## InAl₇Sb₈ in Pmn2₁
r²SCAN+rVV10 results
energy of formation: -0.23 eV/atom

## Be₉C₃N₂ in P2/m
HSE results
computed band gap: 1.99 eV

## Cs2WO(O2)F4 in Cc
r²SCAN+rVV10 results
energy of formation: -2.59 eV/atom

## BaAgC₈ in P6mm
r²SCAN+rVV10 results
density: 3.71 g/cm³
energy above competing phases: 55 meV/atom
cohesive energy: 6.76 eV/atom
states at Fermi level: 0.24 per eV per atom

## Tb2TeS2 in Immm, (010) surface
r²SCAN results
surface energy: 0.44 J/m2

## CsRh₄GeSiAs in Pmmm
GGA-PBEsol results
volume: 20.0 Å³/atom

## Ba2N in R-3m
vdW-DF-cx results
density: 4.81 g/cm³
energy above competing phases: -15 meV/atom
states at Fermi level: 0.78 per eV per atom

## PbMg₄Zn₁₄Sn₃Te₂O₃₂ in C2
HSE results
energy of formation: -1.64 eV/atom

## Ca₂CO₄ in Pnma
r²SCAN results
net moment: 0.00 μB/atom

## Tc₅Ge₃ in I4/mcm
r²SCAN results
net moment: 0.00 μB/atom

## Zn₂PCl in Pna2₁, Li-for-Zn substitution (Li_{Zn})
r²SCAN, against HSE06's band edges results
defect's donor level, below the conduction-band bottom: 1.89 eV
defect's acceptor level, above the valence-band top: 1.17 eV
defect's deepest level, from the nearer band edge: 1.17 eV

## Bi₂Ge₂O₇ in C2/m
HSE06 with spin-orbit coupling where it matters, at 300 K results
density-of-states mass of the electrons in HSE06: 0.58 mₑ

## half-Heusler TaIrSn
HSE results
net moment: 0.00 μB/atom

## Sc₄Zr₈N₁₅ in C2/m
r²SCAN results
energy of formation: -1.82 eV/atom

## lanthanum zinc titanate in P2₁/c
r²SCAN results
energy of formation: -3.27 eV/atom

## NaGeSiN₃ in Cc, (110) surface
r²SCAN+rVV10 results
semilocal ionisation energy: 4.82 eV
semilocal electron affinity: 0.84 eV